Computed values

ordered Hf0.5Zr0.5O2 in #7, substitutional N on the O site adjacent to substitutional La on the Hf site (NO–LaHf), polar orthorhombic phase, Hf and Zr in alternate (001) planes, charge +2, at a 4-fold site of O, C1 symmetry, local vibrational mode: the 2nd highest of 2 by r2SCAN (remark: may lie within the host's longitudinal optical band) -> fraction of the mode's kinetic energy localized on the defect's N atom 0.24, squared amplitude of the normalized mass-weighted eigenvector on a nearby O atom (larger value of 2 such atoms) 0.17, mode kinetic energy fraction on the smaller contributor of 2 nearby O atoms 0.07, squared amplitude of the normalised mass-weighted eigenvector on one O atom at a distance of 1.44 Å from the defect N 0.06, squared amplitude of the normalised mass-weighted eigenvector on one O atom at a distance of 1.45 Å from the defect N 0.05